Simulation summary

Calculations on one triplet O2 molecule in amorphous-phase MgSiO₃ with PBE0-D3(BJ) on r2SCAN+rVV10 geometries (remark: not checked against measurements; a learned potential made the glass; the search can miss sites where the gas takes an electron or reacts; in some cells a lower path may be missing, or counted from a lower form of the glass, or the gas is partly an ion, which semilocal DFT favours) yield a median permeation barrier over 5 cells (highest point on the lowest-barrier path through the glass, relative to the free gas) of 2.91 eV and a median diffusion barrier over 5 cells (highest point on the lowest-barrier path through the glass, relative to the lowest-energy site) of 2.55 eV.

Calculations on an In atom (bonded to 5 O; to 6 O without the defect; 2.46 Å from the defect) at an O vacancy holding one H (charge +1; as H on metal; the missing O was bonded to 4 In; nearest metals In at 2.3 Å, In at 2.4 Å, In at 2.5 Å, In at 2.5 Å and In at 3.0 Å) in In₂O₃ with an amorphous structure with r2SCAN (remark: such values missed their lab check, which had only other elements; a learned potential made the glass; the sign means little, as η is near 1) yield a ¹¹⁵In quadrupole coupling C_Q (eQV_zz/h) of -269 MHz and an asymmetry ηQ of the quadrupole coupling tensor of 0.90.